Simulation summary

crystal	space group	functional	remark	formation energy [eV atom⁻¹]
CdGe4Se2Te3	No. 107	PET-OMat-S (machine-learned potential)	-	-0.17
Au2Si	No. 194	AM05	doubtful: it includes the strain energy of another functional's geometry	0.15
Ag2InGaSe4	No. 40	DFT (PBE)	-	-0.37
ordered Sn0.5Ge0.5O	No. 129	DFT-LDA	-	-1.41
ReFe9	P-6m2	PET-OMat-S (machine-learned potential)	-	0.12
MnPtSb	No. 216	DFT (PBE)	-	-0.38
Ag2CdSiSe4	No. 82	DFT (PBEsol)	-	-0.32
RuPdNi2Ge4	No. 6	DFT (PBEsol)	-	-0.37